Simulation summary

Within DFT-LDA, the (100) surface of CaNiSb2 [P4/nmm] (10.8 Å film) is found to have a work function Φ of 4.4 eV.

Within DFT (PBEsol), Rh_{Ag} in chalcopyrite AgInS2 [I-42d] (on 1 of 8 sublattice sites) (remark: doubtful: the moment doesn't fit the electron count, so bands are partly filled on this k-mesh) is found to have a calculated HOMO-LUMO energy gap ΔEHL of 0.000 eV.

Within r2SCAN+D3(BJ)-ATM, Se_{O} (next to 4 Sc) in ScO2 [C2/m] (on 1 of 16 sublattice sites) is found to have a ΔE_sub of 6.6 eV.

Within BLYP, W_{Hf} (8-fold site) in Hf5In3 [P63/mcm] (on 1 of 20 sublattice sites) is found to have a D(E) averaged from about 0.4 eV below to about 0.4 eV above EF of 0.830 states/eV per atom.

the Hf2CoAu(001) surface [P21/m] (film 12.2 angstroms in thickness) was studied in HISS, where its D(E) averaged from about 0.2 eV below to about 0.2 eV above EF equals 0.471 states/eV per atom.

SrLa3Al8 [P3m1] was studied in r2SCAN meta-GGA, where its D(E) averaged from about 0.4 eV below to about 0.4 eV above EF equals 0.569 states/eV per atom.

Ge_{Si} in CaRuPtSi2 [I-4m2] (on 1 of 10 sublattice sites) was studied in DFT (PBEsol), where its ΔE_sub equals 0.5 eV.

Within HSE06 hybrid DFT, the (11-20) surface of Zn4SSe3 [P3m1] (3.9 Å film) is found to have a calculated direct band gap of 3.850 eV.

Ca2Pd3Si [R-3m] was studied in DFT (PBEsol), where its D(E) averaged from about 0.4 eV below to about 0.4 eV above EF equals 0.371 states/eV per atom.

Va_{Au}^0 in Pd2AuIn [P4/mmm] (32-atom supercell) was studied in HSE06 hybrid DFT, where its D(E) averaged from about 0.4 eV below to about 0.4 eV above EF equals 0.194 states/eV per atom.

Ru_{Ga} in Ga2Te5 [I4/m] (on 1 of 8 sublattice sites) was studied in DFT (PBEsol), where its calculated HOMO-LUMO energy gap ΔEHL equals 0.000 eV.

the NbNiAl2(100) surface [I-4m2] (film 5.7 angstroms in thickness) was studied in DFT (PBEsol), where its specific surface energy equals 2.1 J/m².

Within DFT (PBEsol), Re_{Ti} in C15 TiCo2 (12.5% Re-doped) is found to have a lattice constant a of 6.550 Å, an avg. dopant–NN distance (16 neighbors) of 2.722 Å and a relative variation of the volume per atom of -0.115 %.

Within HSE06 hybrid DFT, the (11-20) surface of Pt3Ag [R-3m] (6.9 Å film) is found to have a calculated bandgap of 0.0 eV.

Within r2SCAN meta-GGA, a (001) slab of powellite (CaMoO4) (film 8.5 angstroms in thickness) is found to have an average nearest-neighbour interatomic distance of 1.877 Å, a separation of the film's two opposite outermost atomic planes of 7.548 Å and a shortest nearest-neighbor distance of 1.753 Å.

Within r2SCAN meta-GGA, Bi_{Sn} in Cs2SnCl2At2 [I4/mmm] (on 1 of 5 sublattice sites) (remark: doubtful) is found to have a ΔE_sub of 1.4 eV.